Computed values

Task: estimate the r²SCAN+rVV10 result for monoclinic Tl₂AgAsS₄ in C2/c, no. 15.
Answer: volume 26 Å³ per atom

Task: estimate the r²SCAN+U result for tetragonal Ba₄FeO₅ in P4/nmm, no. 129.
Answer: energy of formation -2.6 eV per atom

Q: What does DFT-HSE06 give for orthorhombic Na₄BaO₃ in Imm2, no. 44?
A: The calculated least direct gap is 3.27 eV, the density is 3.23 g/cm³ and the energy above competing phases is 76 meV/atom.

Task: estimate the the learned potential PET-MAD, at its own relaxed structure and not DFT's result for monoclinic CuH₂F₄ in P2₁/c, no. 14.
Answer: volume in a learned potential, at its own relaxed structure 9.23 Å³ per atom, formation energy in a learned potential, at its own relaxed structures -1.629 eV per atom and energy above rivals in a learned potential, at its own relaxed structures 45 meV per atom

Q: What does DFT-r2SCAN give for NaCuFe2Se3S in P1?
A: The largest atomic moment is 3.36 μB, the magnetisation is 0.00 T and the lead of parallel spins over the best other order is -401 meV per magnetic atom.

Task: estimate the r²SCAN+rVV10 result for tetragonal KFeI₄ in I4₁/a, no. 88.
Answer: energy of formation -0.8 eV per atom

Q: What does DFT-r2SCAN give for orthorhombic YPO₄ in Cmcm, no. 63?
A: The energy of formation is -3.3 eV per atom.

Q: What does r²SCAN+rVV10 give for trigonal Rb₂AgBiI₆ in P3̄, no. 147?
A: The energy of formation is -0.9 eV per atom.

Q: What does r²SCAN+U give for orthorhombic Sr₃Nb₂V₂O₁₂ in Amm2, no. 38?
A: The volume is 12 Å³ per atom.

Task: estimate the DFT-PBE result for LiB6 in F-43m.
Answer: energy of formation 0.0 eV per atom

Task: estimate the DFT-r2SCAN result for tetragonal ordered Sr₀.₅Ca₀.₅Rh₂Ge₂ in P4/mmm, no. 123 (spin-paired calculation).
Answer: bulk modulus 100 GPa

Q: What does DFT-r2SCAN give for CaEu4O5 in I4/m?
A: The largest atomic moment is 6.64 μB, the magnetisation is 2.08 T, the size of the spin polarisation at Fermi level is 88 % and the lead of parallel spins over the best other order is 34 meV per magnetic atom.

Q: What does DFT-r2SCAN give for cubic KLiTe in F4̄3m, no. 216?
A: The energy of formation is -1.1 eV per atom.

Q: What does DFT-HSE06 give for tetragonal NaBiTi₂O₆ in P4mm, no. 99?
A: The calculated least direct gap is 4.16 eV.
When Na0.5Bi0.5TiO3 (alloy, R3c) is measured, the optical gap is 3.03 eV (ceramic, direct-gap Tauc extrapolation, UV-visible Tauc plot).

Task: estimate the DFT-PBE result for monoclinic Cr₂F₅ in C2/m, no. 12.
Answer: density 3.22 g/cm³, energy above competing phases 60 meV/atom and cohesive energy 4.47 eV/atom

Task: estimate the r²SCAN+rVV10 result for monoclinic ordered ThI₀.₅Br₀.₅Cl₃ in C2, no. 5.
Answer: density 4.67 g/cm³, energy above competing phases 49 meV/atom and cohesive energy 4.67 eV/atom